Simulation summary

With r²SCAN on HSE06 geometries, we obtain for As on N's site in β-Si3N4 (P63/m) (charge +1, spin 1/2, on the N site with 3 Si at a mean 1.73 Å, about C3h symmetry, nucleus: Si with 3 N at 1.70 to 1.71 Å and 1 As at 2.18 Å, 2.18 Å from the atom with the most spin, mean of 3 alike) (remark: this charge is never the stable one; the isotropic part lacks core polarization) an isotropic ²⁹Si hyperfine parameter A<sub>iso</sub> of 20.5 MHz and a ²⁹Si dipolar hyperfine coupling T (A∥ = a<sub>iso</sub> + 2T) of 1.17 MHz.
Calculations on orthorhombic Ta<sub>2</sub>P (Pnnm, #58) with RPBE//rev-vdW-DF2 (remark: not checked against measurements) yield a formation free energy at 200 °C with harmonic phonons, referenced to solid Ta and black phosphorus of -0.705 eV per atom, a formation free energy at 300 °C with harmonic phonons, referenced to solid Ta and black phosphorus of -0.699 eV per atom and a formation free energy at 400 °C with harmonic phonons, referenced to solid Ta and black phosphorus of -0.692 eV per atom.
Calculations on W(CH<sub>3</sub>NCH<sub>2</sub>)(N(CH<sub>3</sub>)<sub>2</sub>) on W(110) with rev-vdW-DF2 yield a longest carbon-nitrogen bond length in the adsorbate of 1.48 Å.
With r²SCAN+rVV10//rev-vdW-DF2, we obtain for the loss of one H atom from adsorbed SiH<sub>2</sub>I to the Co/Si-terminated CoSi(100) surface, leaving SiHI* and H* (remark: the same calculation in rev-vdW-DF2 missed its lab check; the slab's lower magnetic state isn't used; the top lies below the separated reactants or products) a forward activation barrier from the adsorbed reactant of 0.28 eV.